{"compound": "CaHBr", "space_group": "P63/mmc", "system": "on the lattice of CaHI", "method": "GGA-PBE", "lowest optical phonon at the zone centre (negative if imaginary) [cm⁻¹]": -61.19, "mean electronic relative permittivity": 3.878}
{"compound": "Ni-Cu compound NiCu", "space_group": "C2/m", "method": "EAM (force field)", "volume [Å³/atom]": 11.3}
{"compound": "GeSi2C3", "space_group": "P6_3mc", "system": "using the SnSi2C3 cell parameters", "method": "GGA-PBEsol", "bulk modulus [GPa]": 128}
{"compound": "Ti-Ta-Mo compound TiTa3Mo4", "space_group": "Cmm2", "system": "(010) biaxial strain, ε∥ = +1%, ε⊥ = 0", "method": "r2SCAN meta-GGA", "calculated band gap [eV]": 0.00}